{"formula": "bare W(110)", "case": "reaction [C5H8N]* + Hf(NMe2)4 → NMe2* + [C5H8N]Hf(NMe2)3* (Hf(NMe2)4 = tetrakis(dimethylamido)hafnium) at a full inhibitor layer of pentanenitrile (bound by BuCN → C5H8N* + ½ H2; 2.7 per nm²), 1.48 nm² cell", "xc": "r²SCAN+rVV10", "reacting Hf-N distance at the transition state (shorter of two) [Å]": 2.37, "longer of the two reacting Hf-N distances at the TS [Å]": 2.73, "reacting N-W distance at the transition state [Å]": 2.38}
{"formula": "aminated m-HfO₂(001) with 3.8 bridging NH₂/nm² and 3.8 bridging OH/nm²", "case": "reaction N-H* + Ru(EtCp)2 → N-Ru(EtCp)* + EtCpH (Ru(EtCp)2 = bis(ethylcyclopentadienyl)ruthenium), 1.06 nm² cell, gas at 10 Pa", "xc": "transition-state theory on HSE06-D3(BJ)//r²SCAN+rVV10", "remark": "r2SCAN+rVV10 missed its lab check on sticking probabilities; crowded by its periodic images; the slab has a lower form; with estimated vibrations", "log10 of the rate constant from the adsorbed state in s⁻¹ at 250 °C": -10.8}
{"formula": "a-Al₂O₃ slab with 7.2 surface OH per nm²", "case": "reaction O-H* + AlMe2(OiPr) → O-AlMe2* + iPrOH (AlMe2(OiPr) = isopropoxodimethylaluminium) at a full inhibitor layer of aniline (bound by aniline + OH* → C6H6N* + H2O; 4.5 per nm²), less one molecule per cell,, 1.11 nm² cell, gas at 10 Pa", "xc": "transition-state theory on rev-vdW-DF2//r²SCAN+rVV10", "remark": "not checked against measurements; from a constrained structure, not a true saddle; one patch of a glass that a learned potential made; the slab has a lower form; the top may be a constrained point on the way into the layer; with estimated vibrations", "log10 of the site-normalised net rate (s⁻¹) at 150 °C, parallel reactions not considered": -11.9, "log10 of the site-normalised net rate (s⁻¹) at 250 °C, parallel reactions not considered": -10.8, "log10 of the site-normalised net rate (s⁻¹) at 350 °C, parallel reactions not considered": -10.0}
{"formula": "bare Ru(0001)", "case": "reaction [C4H9S]* + CCTBA → [C4H9S]Co2(CO)5(C6H10)* + CO (CCTBA = dicobalt hexacarbonyl tert-butylacetylene) at a full inhibitor layer of butanethiol (bound by BuSH → C4H9S* + ½ H2; 5.7 per nm²), 1.57 nm² cell", "xc": "r²SCAN+rVV10", "remark": "not checked against measurements; from a constrained structure, not a true saddle", "transition-state level, with the zero of energy at the separated reactants [eV]": 6.79, "reaction barrier from the adsorbed state [eV]": 7.46}
{"formula": "clean (100)-oriented TiN surface", "case": "reaction [C6H6N]* + CCTBA → [C6H6N]Co2(CO)5(C6H10)* + CO (CCTBA = dicobalt hexacarbonyl tert-butylacetylene) at a full inhibitor layer of aniline (bound by aniline → C6H6N* + ½ H2; 4.5 per nm²), less one molecule per cell,, 1.78 nm² cell", "xc": "optB88-vdW//r²SCAN+rVV10", "remark": "not checked against measurements; from a constrained structure, not a true saddle", "transition-state level, with the zero of energy at the separated reactants [eV]": 1.68, "reaction barrier from the adsorbed state [eV]": 2.76}
{"formula": "amorphous SiO2 with 4.1 OH per nm²", "case": "dicarbonyl(cyclopentadienyl)(ethyl)ruthenium adsorbed on a full inhibitor layer of acetic acid (bound by AcOH + OH* → C2H3O2* + H2O; 3.4 per nm²), 1.45 nm² cell, gas at 10 Pa", "xc": "transition-state theory on optB88-vdW//r²SCAN+rVV10", "remark": "not checked against measurements; one patch of a glass that a learned potential made; the slab has a lower form; with estimated vibrations", "base-10 logarithm of the equilibrium fractional coverage of the intact adsorbate at 250 °C, without reactions": -5.7}
{"formula": "clean Cu(111) surface", "case": "reaction Ru(tmm)(CO)3 → Ru(tmm)(CO)2* + CO* (Ru(tmm)(CO)3 = tricarbonyl(trimethylenemethane)ruthenium) at a full inhibitor layer of p-toluidine (bound by toluidine → C7H8N* + ½ H2; 4.0 per nm²), 1.48 nm² cell", "xc": "rev-vdW-DF2//r²SCAN+rVV10", "remark": "not checked against measurements; a surface atom is drawn up, over an unknown barrier; an unconfirmed saddle; the inhibitors move aside, over an unknown barrier", "transition-state level, with the zero of energy at the separated reactants [eV]": 1.70, "reaction barrier from the adsorbed state [eV]": 2.06, "change in transition-state energy on inhibition, inhibited minus uninhibited, most favourable site on each surface [eV]": 1.75}